DFT results

When a Si vacancy near the interface of pseudomorphic Ge on Si(001) (7.5 Å into the Si from interface 1, at a site bonded to 4 Si) is calculated with TASK (remark: one site in one model; one charge is only metastable; the same calculation in HSE06 missed its lab check), the 0/-1 CTL with respect to the VBM of Ge is -0.30 eV and the -1/-2 CTL with respect to the VBM of Ge is -0.27 eV. We ran PBEsol ΔSCF on HSE06 geometries on a Si atom (bonded to 3 N at 1.70 to 1.71 Å and 1 Sb at 2.62 Å; bonded to the added Sb; 4.7 Å into the amorphous Si3N4 from the other interface) at a Si dangling bond (backed by three N) with Sb in place of the Si (charge -2; 6.5 Å into the amorphous Si3N4 from the interface) in a stack of SiO2 on Si3N4 (remark: atoms' shifts narrowly missed their lab check; one small model of the interface; the defect has rebonded away from its first site; the frozen core made Si's shifts 12% too large in test molecules) and found that its change in the same atom's Si 2p binding energy on introducing the defect is -2.27 eV, its initial-state Si 2p binding energy shift relative to the same atom in the defect-free structure is -1.79 eV and its ΔE_B^final(Si 2p), screening term only, vs. the same atom without the defect is -0.48 eV. When interstitial H in amorphous In-Ti-O with an In/Ti atomic ratio of 5/1 (number of atoms: 155, sample index: 3) is calculated with HSE06 (relaxed in HSE06) + transition-state theory with r2SCAN prefactors (remark: a learned potential made the glass; the activation energy is too high, to judge by measurements on In-Ga-Zn oxides), the lg(D / cm² s⁻¹) at 100 °C for q = +1 is -19.3, the lg(D / cm² s⁻¹) at 200 °C for q = +1 is -15.7, the lg(D / cm² s⁻¹) at 300 °C for q = +1 is -13.3 and the lg(D / cm² s⁻¹) at 400 °C for q = +1 is -11.6. We ran r2SCAN molecular dynamics on one impact of a neutral 35 eV Ar atom on unpassivated a-Al2O3 (perpendicular impact 0.1 Å from the topmost atom (O), trajectory 0.10 Å from O at the top and 1.49 Å from Al at −0.5 Å relative to the top, substrate T = 0 K, depth referenced to the highest host atom, negative values above it) (remark: the total energy wasn't well conserved; one trajectory, not a mean; a learned potential made the glass) and found that its instantaneous slab kinetic energy (t = 363.8 fs) is 8.88 eV.